First-principles data

Nb2WMo6 (C2/m) by DFT-HSE06 (remark: doubtful: it includes the strain energy of another functional's geometry) → formation energy per atom -0.1 eV/atom
SrMg<sub>2</sub>I<sub>6</sub> (No. 12), nanosheet, 1-layer by r²SCAN+D3(BJ) → formation energy per atom -1.6 eV/atom
Hf<sub>2</sub>W<sub>2</sub>C<sub>3</sub>Si (No. 194) by DFT-PBEsol → formation energy per atom -0.4 eV/atom
Zr5TiGa2C2 (Amm2) by DFT-PBEsol → formation energy per atom -0.7 eV/atom
Rh<sub>6</sub>Ni<sub>5</sub>Pt<sub>3</sub> (No. 38) by DFT-PBEsol → formation energy per atom 0.0 eV/atom
Ba<sub>2</sub>Ag<sub>2</sub>Cu<sub>2</sub>Se<sub>3</sub>S (No. 8) by DFT-r2SCAN → formation energy per atom -1.0 eV/atom
rhombohedral Au1 Ba2 N1 (R3m) by DFT-r2SCAN → formation energy per atom -0.7 eV/atom
Ti<sub>2</sub>VSi<sub>2</sub>Ge (No. 65) by vdW-DF2 (remark: doubtful: it includes the strain energy of another functional's geometry) → formation energy per atom -0.1 eV/atom